Computed values

YBi2O4Cl (P4/mmm), at 300 K; r²SCAN; median mean free path of heat-carrying phonons: 28 nm; median group velocity vg of the heat carriers: 2.3 km/s; median phonon scattering time for heat-carrying modes: 13 ps
Sr5CaSe6 (C2/m), at 600 K; r2SCAN+rVV10; median mean free path of heat-carrying phonons: 18 nm; median group velocity vg of the heat carriers: 2.2 km/s; median phonon scattering time for heat-carrying modes: 8.0 ps
Pd3P2S8 (palladium thiophosphate) (P-3m1), at 600 K; r2SCAN+rVV10; median mean free path of heat-carrying phonons: 17 nm; median group velocity vg of the heat carriers: 1.6 km/s; median phonon scattering time for heat-carrying modes: 9.1 ps
BaCa2Bi2 (P-3m1), at 300 K; r2SCAN+rVV10; median mean free path of heat-carrying phonons: 37 nm; median group velocity vg of the heat carriers: 1.5 km/s; median phonon scattering time for heat-carrying modes: 22 ps
BiGeTe3 (P-31m), at 300 K; r2SCAN+rVV10; median mean free path of heat-carrying phonons: 45 nm; median group velocity vg of the heat carriers: 1.4 km/s; median phonon scattering time for heat-carrying modes: 28 ps
thiogallate-type cadmium aluminum selenide, at 300 K; r2SCAN+rVV10; median mean free path of heat-carrying phonons: 94 nm; median group velocity vg of the heat carriers: 2.1 km/s; median phonon scattering time for heat-carrying modes: 37 ps
bcc Fe (Im-3m), at 600 K; r²SCAN; median mean free path of heat-carrying phonons: 23 nm; median group velocity vg of the heat carriers: 3.0 km/s; median phonon scattering time for heat-carrying modes: 5.5 ps
A-type samarium oxide, at 600 K; r²SCAN; median mean free path of heat-carrying phonons: 6.2 nm; median group velocity vg of the heat carriers: 3.1 km/s; median phonon scattering time for heat-carrying modes: 2.1 ps